Calculated properties

r²SCAN+rVV10 run on Ag2In2Te3Se (space group C2) finished: theoretical density = 5.90 g/cc, signed distance to the hull of all other phases (positive above) = 6 meV atom⁻¹, cohesive energy = 3.09 eV per atom
HSE run on Mg2InPN4 (space group Pmn2_1) finished: calculated Eg = 3.27 eV
isotropic Eliashberg theory in r²SCAN run on W9C4 (space group R32) finished: superconducting transition temperature from isotropic Eliashberg theory = 3.3 K
r²SCAN run on YMoN2 (space group Pnma), (112) surface finished: surface energy = 1.86 J m⁻²
r²SCAN run on Cs2Se2S (space group Pmc21) finished: cell volume per atom = 37.5 A^3/atom
r²SCAN run on zinc carbodiimide (ZnCN2) (space group I-42d) finished: magnetization M = 0.00 μB/atom
r²SCAN run on Ba2BiAlO6 (space group Fm-3m) finished: calculated Eg = 0.27 eV
r²SCAN run on Be2GeSiN4 (space group I-42m) finished: incompressibility = 230 GPa
r²SCAN run on MgCu6Zn5 (space group P-3m1) finished: magnetization M = 0.00 μB/atom
GGA-PBEsol run on MgZr2H6 (space group R-3m) finished: theoretical density = 4.47 g/cc, signed distance to the hull of all other phases (positive above) = -28 meV atom⁻¹, electronic density of states at the Fermi level N(EF) = 0.13 per eV per atom
HSE06+D3 run on Li4Be2P2S (space group P-3m1) finished: magnetization M = 0.00 μB/atom
r²SCAN+U, Reuss's bound at 300 K run on Mo2Si2O7 (space group P-31m) finished: r2SCAN+U Reuss bulk modulus BR at 300 K = 143.8 GPa
r²SCAN run on Zr3NbNi2 (space group Fd-3m) finished: incompressibility = 137 GPa
r²SCAN+rVV10 run on HfSnGeS4 (space group Pnma), (001) slab finished: surface energy = 0.34 J m⁻²
r²SCAN run on lithium permanganate (LiMnO4) (space group Cmcm) finished: incompressibility = 32 GPa
time-dependent r²SCAN run on GeS2 (space group I-42d) finished: main peak position of the TDDFT energy-loss function = 19.2 eV